DFT results

[RPBE on r²SCAN geometries] amorphous NbN with one Nb atom replaced by Ge, unweighted average over sites (remark: not checked against measurements; a learned potential made the glass; other atoms move most in some hops; some hops don't start from their lowest state; sites were chosen for an easy hop of the host's atom): barrier to hop into a neighbouring Nb vacancy = 0.53 eV
[RPBE on r²SCAN geometries] amorphous NbN with one Nb atom replaced by In, unweighted average over sites (remark: not checked against measurements; a learned potential made the glass; some hops end in hardly any well; sites were chosen for an easy hop of the host's atom): barrier to hop into a neighbouring Nb vacancy = 0.58 eV